Calculated properties

zincblende SiGe(110) slab, slab thickness 4.0 Å, H-passivated by PBE → centre-to-centre vertical distance between the film's highest and lowest atoms other than hydrogen 1.928 angstrom, smallest separation between two non-hydrogen atoms 2.404 angstrom
Ge in Ia-3, (110) surface, 7.5 Å film, hydrogen-capped by PBE → centre-to-centre vertical distance between the film's highest and lowest atoms other than hydrogen 7.119 angstrom, smallest separation between two non-hydrogen atoms 2.430 angstrom